According to r2SCAN, L12 Ni3Ga has a net moment of 0.24 μB/atom. In experiments on Ni3Ga (Pm-3m), the saturation moment per atom is 0.029 μB (doped with 0.1 at.% Fe; printed per Fe atom, magnetization).